First-principles data

Ca2Ir3Sn [R-3m] by DFT (r2SCAN) => colour CIELAB (L*) 86, colour CIELAB (a*) 0.00, colour CIELAB (b*) 10, colour CIELAB (C*) 10
EuBO3 (europium borate) [P-1, No. 2] by DFT (r2SCAN) => energy above hull 35 meV/atom, cohesive energy 6.37 eV/atom, density 5.91 g/cm³
Na6Te4Zn [P63mc, No. 186] by r2SCAN+rVV10 => energy above hull 0.0 meV/atom, cohesive energy 2.69 eV/atom, density 3.66 g/cm³, formation energy with spin-orbit coupling -0.997 eV/atom
NiSi3P2 [P1] by DFT (r2SCAN) => interband onset 0.79 eV, sunlight absorbed by an opaque piece 53 %, daylight through a 10 nm film 21 %, width of hyperbolic range 0.00 eV, mean interband ε2 from 800 to 2500 nm 6.4
Bi2LaO7Ta [Imma, No. 74] by DFT (r2SCAN) => electron density of states mass 1.6 m_e, effective density of conduction states at 300 K 4.9e+19 per cm³, distance to the next conduction band 0.10 eV, hole mass 2.5 m_e, hole density of states mass 3.3 m_e, effective density of valence states at 300 K 1.5e+20 per cm³
NaCu2CmF8 [I422] by r2SCAN+U => nearest neighbours (Cu–F) 1.90 Å, nearest neighbours (Cm–F) 2.36 Å, nearest neighbours (Na–F) 2.41 Å
Y2Mn17C3 [R3] by DFT (r2SCAN) => field gradient Vzz (C) 0.89 ×10²¹ V/m², field gradient's asymmetry (C) 0.82
BrCaO2Sb [P21/m, No. 11] by DFT (r2SCAN) => field gradient Vzz (Ca) -2.52 ×10²¹ V/m², field gradient's asymmetry (Ca) 0.22, quadrupole coupling size (Ca) 2.48 MHz, highest NQR line (Ca) 0.530 MHz, field gradient Vzz (Sb) -35.2 ×10²¹ V/m², field gradient's asymmetry (Sb) 0.50
AgLa5Pt2 [I4/mcm, No. 140] by DFT (r2SCAN) (remark: metallic, and in good metals electrons carry most of the heat) => bulk over shear modulus 6.03, longitudinal sound speed 2.56 km/s, transverse sound speed 0.94 km/s, mean sound speed 1.07 km/s, Debye temperature 103 K, minimum lattice thermal conductivity 0.26 W/(m K)
BaCuSScTe2 [Cmcm, No. 63] by r2SCAN+rVV10 => electrons per atom (filled shells, Te 5s) 1.8, band centre from the valence band top (filled shells, Te 5s) -11.01 eV, electrons per atom (filled shells, Te 5p) 5.0, band centre from the valence band top (filled shells, Te 5p) -2.59 eV, electrons per atom (filled shells, S 3p) 5.1, band centre from the valence band top (filled shells, S 3p) -3.72 eV
CsCaI2Cl [P4/mmm] by r2SCAN+rVV10 => calculated least direct gap 4.60 eV, calculated band gap with spin-orbit coupling 4.15 eV
N2Pr4Se3 [C2/c, No. 15] by DFT (r2SCAN) (remark: 4f levels left out) => energy above hull 0.0 meV/atom, density 6.16 g/cm³
SbSe2Tl [P21/m, No. 11] by r2SCAN+rVV10 => electrons per atom (filled shells, Tl 6s) 1.8, band centre from the valence band top (filled shells, Tl 6s) -4.70 eV, electrons per atom (filled shells, Tl 6p) 1.1, electrons per atom (filled shells, Sb 5s) 1.9, band centre from the valence band top (filled shells, Sb 5s) -8.52 eV, electrons per atom (filled shells, Sb 5p) 2.5
Cu3InSe4 [I-42m] by DFT (r2SCAN) => resistivity times mean free path along worst axis 17.9 ×10⁻¹⁶ Ω m²
BeN2Sn [Pna21, No. 33] by r2SCAN shifted to the HSE06 gap => refractive index at 589 nm (along a) 2.46, refractive index at 589 nm (along b) 2.52, refractive index at 589 nm (along c) 2.53
Cs3AcSc2Te6 [C2/m] by r2SCAN+rVV10 => calculated least direct gap with spin-orbit coupling 1.73 eV
CsO4PrSi [P21/m, No. 11] by r2SCAN shifted to the HSE06 gap => refractive index at long wavelengths 1.71, electronic permittivity 2.94, refractive index at 589 nm 1.73, birefringence at long wavelengths 0.037, birefringence at 589 nm 0.038, Abbe number 52
Br6InPb2Tl [R3, No. 146] by r2SCAN shifted to the HSE06 gap + spin-orbit coupling => refractive index at long wavelengths 2.23, electronic permittivity 4.99, refractive index at 589 nm 2.42, birefringence at long wavelengths 0.083, birefringence at 589 nm 0.110, onset of direct absorption at 1 per μm 2.54 eV
Ag2LaMg2Sn2 [R-3m, No. 166] by DFT (r2SCAN) => interband ε2 (3 eV) 20, interband ε2 (5 eV) 4.9
Sr3Zn3Ga8 [C2/m] by DFT (r2SCAN) => mean Bader basin volume (Sr) 18.5 Å³, mean Bader basin volume (Zn) 19.5 Å³, mean Bader basin volume (Ga) 21.9 Å³
1:2 ordered perovskite barium nickel niobate by r2SCAN+U => mean spins with what they induce (Ni) 2 μB
Ta2FeRu5B2 [P4/mbm] by DFT (r2SCAN) => electrons per atom (filled shells, B 2p) 2.5, band centre from the Fermi level (filled shells, B 2p) -4.69 eV
Na2PaSe4Y [P2/m, No. 10] by r2SCAN+rVV10 => sizes of spin moments (with spin-orbit coupling, Pa) 1.22 μB
Ba2N4RbRe [Pmn21, No. 31] by DFT (r2SCAN) => hole mass (along a) 3.5 m_e, hole mass (along c) 3.9 m_e, hole mass (along b) 12 m_e
GeSb5Y8 [I-4, No. 82] by r2SCAN+rVV10 => plasma frequency 1.63 eV, rms Fermi velocity 2.12 ×10⁵ m/s, resistivity times mean free path 43.7 ×10⁻¹⁶ Ω m², lowest plasma frequency 1.54 eV, highest plasma frequency 1.67 eV, resistivity times mean free path along best axis 42.1 ×10⁻¹⁶ Ω m²
CsO7Rb2U2 [Cmcm, No. 63] by r2SCAN+U => distance to the next valence band of its spin 0.00 eV, distance to the valence top of the other spin 0.79 eV
La4GaTeSe2 [P2/m] by r2SCAN+rVV10 => interband ε2 (0.5 eV) 25, interband ε2 (0.75 eV) 24, interband ε2 (1 eV) 19, interband ε2 (1.25 eV) 14, interband ε2 (1.5 eV) 9.4, interband ε2 (2 eV) 6.4
Ag3GaMg2 [P2/m, No. 10] by DFT (r2SCAN) => shear modulus 24.3 GPa, Young's modulus 65.7 GPa, Poisson ratio 0.35, density 7.00 g/cm³, hydrostatic bulk modulus 74.5 GPa, universal anisotropy index 4.8
Fe11Ga13O32 [P-1, No. 2] by r2SCAN+U => hole mass (at 7° from [1−10]) 4.6 m_e, hole mass (at 6° from [110]) 28 m_e
Ba2Ti3Ru4O18 [P21/c], 99Ru Mössbauer spectrum by DFT (r2SCAN) => mean isomer shift against Ru metal 0.05 mm/s
K2NpRh2S6 [C2/m, No. 12] by r2SCAN shifted to the HSE06 gap => refractive index at long wavelengths 2.66, electronic permittivity 7.10, refractive index at 589 nm 3.04, birefringence at long wavelengths 0.427, birefringence at 589 nm 0.729, onset of direct absorption at 1 per μm 2.28 eV
Sr2CaAu4Al3 [P-4m2] by DFT (r2SCAN) => formation energy -0.67 eV per atom